{"compound": "orthorhombic Nb2WMo3", "space_group": "Cmm2, #35", "method": "DFT-PBEsol", "theoretical band gap [eV]": 0.0}
{"compound": "monoclinic manganese selenophosphate (MnPSe3)", "space_group": "C2/m, #12", "method": "rev-vdW-DF2", "formation energy [eV per atom]": -0.2}
{"compound": "trigonal MgCd3Zn2O6", "space_group": "P3m1, #156", "system": "neutral vacancy on the O sublattice (V_O) (site 3 of 6), 36-atom cell, from the pure elements", "method": "DFT-r2SCAN", "formation energy [eV]": 3.6}
{"compound": "ZnTe", "space_group": "F-43m", "system": "(110) surface, 10.9 Å film", "method": "DFT-PBE", "mean distance to the nearest neighbour [Å]": 2.637, "distance between the film's outermost nuclei [Å]": 9.114, "shortest distance between two atoms [Å]": 2.613}
{"compound": "trigonal In3GaSe3S", "space_group": "P3m1, #156", "system": "Zn on the Ga site (Zn_Ga), 1 in 4", "method": "PBE+D3(BJ)", "lattice constant a [Å]": 3.925, "lattice constant c [Å]": 16.26, "mean distance from the doped site to its 4 nearest neighbours [Å]": 2.480, "change in volume per atom [%]": -1.074}
{"compound": "Ni2Cu5", "space_group": "C2/m", "system": "(100) surface, 12.3 Å film", "method": "DFT-r2SCAN", "work function [eV]": 4.6}
{"compound": "rhombohedral Na2Li4InSb", "space_group": "R-3m, #166", "system": "neutral Sb-on-Li antisite (Sb_Li) (next to 3 In, 6 Li, 4 Na and 1 Sb), 32-atom cell", "method": "AM05", "density of states within about 0.4 eV of the Fermi level [states/eV per atom]": 0.252}
{"compound": "cubic ZrPtSi", "space_group": "F-43m, #216", "method": "rev-vdW-DF2", "remark": "doubtful: it includes the strain energy of another functional's geometry", "formation energy [eV per atom]": -1.0}
{"compound": "tetragonal HfZrTi2O8", "space_group": "I-4, #82", "method": "DFT-PBEsol", "remark": "doubtful: the cell and its end members may not have kept one structure", "energy of mixing from HfZr3O8 and HfTi3O8 in the I-42m structure [meV/atom]": -49.27}
{"compound": "cubic Si4GeC3", "space_group": "P-43m, #215", "system": "In on the Si site (In_Si), 1 in 16", "method": "rSCAN", "remark": "doubtful: it includes the strain energy of another functional's geometry", "substitution energy [eV]": 1.8}
{"compound": "trigonal Ge2Si", "space_group": "P3m1, #156", "system": "neutral interstitial O (O_i), 36-atom cell", "method": "DFT-PBE", "largest shift of a host atom [Å]": 0.531}
{"compound": "trigonal TiMoC", "space_group": "P3m1, #156", "method": "DFT-PBE", "remark": "without LO-TO splitting", "highest zone-center phonon frequency [cm⁻¹]": 647}
{"compound": "rock-salt TaC", "space_group": "Fm-3m", "method": "BLYP", "density of states within about 0.4 eV of the Fermi level [states/eV per atom]": 0.327}
{"compound": "monoclinic Sc3Al2N5", "space_group": "C2/m, #12", "system": "neutral vacancy on the N sublattice (V_N) (next to 1 Al and 5 Sc), 30-atom cell, from the pure elements", "method": "DFT-PBE", "remark": "doubtful: it includes the strain energy of another functional's geometry", "formation energy [eV]": 3.5}
{"compound": "B-Nb2O5", "space_group": "C2/c", "system": "neutral Nb vacancy, 28-atom cell", "method": "DFT-PBE", "remark": "doubtful", "largest spin moment on one atom [μB]": 1.104}
{"compound": "monoclinic Ba2H6CoO6", "space_group": "P21/c, #14", "system": "neutral vacancy on the H sublattice (V_H) (site 3 of 3), 30-atom cell", "method": "DFT-HSE06", "remark": "doubtful", "theoretical widest gap near the Fermi level [eV]": 3.175}